Task: estimate the PBEsol result for tetragonal RuTaO₄ (ruthenium tantalum oxide) (I4₁md, No. 109).
Answer: density of states within about 0.4 eV of the Fermi level 0.368 states/eV per atom, spin polarisation near the Fermi level -0.78 % and largest spin moment on one atom 0.416 μB

Q: What does r²SCAN give for rhombohedral Ti₃O (titanium oxide) (R3̄c, No. 167)?
A: The density of states within about 0.4 eV of the Fermi level is 0.672 states/eV per atom and the highest zone-centre vibration of the computed cell is 537.8 cm⁻¹.

Task: estimate the LDA result for trigonal Nb-V-W compound Nb₃VW₂ (P3m1, No. 156).
Answer: density of states within about 0.4 eV of the Fermi level 1.042 states/eV per atom

Q: What does AM05 give for Pt4Pd6LiNi (I4/mmm)?
A: The density of states within about 0.4 eV of the Fermi level is 1.422 states/eV per atom, the spin polarisation near the Fermi level is -11.61 % and the largest spin moment on one atom is 0.754 μB.